Computed values

Q: What does r²SCAN+rVV10 give for SrHgSiSe4(100) [Ama2, orthorhombic]?
A: The surface energy is 0.54 J/m².

Task: estimate the DFT (r2SCAN) result for CaNiF$_5$ [C2/c].
Answer: net moment 0.00 μB per atom

Task: estimate the DFT (r2SCAN) result for TaGe [Immm].
Answer: energy of the cheapest swap of two unlike atoms 4.45 eV

Task: estimate the DFT (r2SCAN) result for Hf$_2$Zr$_2$O [C2/m].
Answer: shear modulus 70 GPa and Young's modulus 179 GPa

Q: What does r²SCAN+rVV10 give for InGeTe3 [P-31m]?
A: The step in the vacuum level across a free layer is 0.00 eV.

Task: estimate the hybrid DFT (HSE06) result for RbCu$_3$S$_2$ [C2/m].
Answer: computed band gap 1.58 eV

Task: estimate the r²SCAN+rVV10 result for Sn$_5$S$_6$ [C2/m].
Answer: volume 24.3 Å³ per atom

Q: What does an optimally tuned hybrid (PBE-based, with a spin-orbit correction) give for Ba$_2$CdAs$_2$ [Cmc2$_1$]?
A: The computed excess of the least direct gap over the band gap, by the optimally tuned hybrid is 0.00 eV.

Task: estimate the DFT (r2SCAN) result for the (21-31) surface of TmFe3Si2 [P6/mmm].
Answer: surface energy 2.09 J/m²

Task: estimate the DFT (r2SCAN) result for Ag$_4$SbSe$_5$ [I4/m].
Answer: bulk modulus 69 GPa

Q: What does DFT (r2SCAN) give for Pd12SnBi3 [P4/mmm]?
A: The density is 12.38 g/cm³, the energy above competing phases is 21 meV/atom, the cohesive energy is 3.98 eV/atom and the states at Fermi level is 0.69 per eV per atom.

Q: What does r²SCAN+rVV10 give for (H$_3$O)$_4$AgHfF$_{12}$ [P-1]?
A: The bulk modulus is 16 GPa.

Task: estimate the DFT (r2SCAN) result for Ba$_3$Mo$_2$O$_7$ [I4/mmm].
Answer: net moment 0.00 μB per atom

Task: estimate the DFT (r2SCAN) result for Ca$_7$CrV$_8$O$_{16}$ (01-1) [P1] (remark: may be polar).
Answer: surface energy 1.01 J/m²

Q: What does r²SCAN+rVV10 give for Ca$_2$LaSnN [P4/mmm]?
A: The energy of formation is -1.19 eV per atom.

Q: What does DFT (r2SCAN) give for Sc3SbSe2 [Immm]?
A: The density is 5.20 g/cm³, the energy above competing phases is 44 meV/atom, the cohesive energy is 4.84 eV/atom and the states at Fermi level is 0.53 per eV per atom.

Task: estimate the DFT (r2SCAN) result for Sr$_7$Al$_{12}$HfO$_{24}$Se$_2$ [Cm].
Answer: volume 17.3 Å³ per atom

Task: estimate the hybrid DFT (HSE06) result for Na$_2$CdGeS$_4$ [Pmn2$_1$].
Answer: computed band gap 2.89 eV

Task: estimate the DFT (r2SCAN) result for ZrFe$_2$Si$_2$ [I4/mmm] (nonmagnetic calculation).
Answer: volume 13.6 Å³ per atom

Task: estimate the r²SCAN+rVV10 result for AgHg$_2$GaTe$_4$ [I-4].
Answer: bulk modulus 46 GPa

Q: What does r²SCAN+rVV10 give for ordered SrTe$_{0.5}$S$_{0.5}$ [P4/mmm]?
A: The volume is 32.4 Å³ per atom.

Task: estimate the DFT (r2SCAN) result for alpha-La$_2$S$_3$ (100).
Answer: surface energy 0.65 J/m²

Q: What does DFT (r2SCAN) give for La$_{11}$ScGa$_{20}$O$_{48}$ (011) [F222]?
A: The surface energy is 1.22 J/m².

Task: estimate the RPBE result for CaRuSn$_2$ (010) [Cmcm].
Answer: adsorption energy of H by RPBE -0.084 eV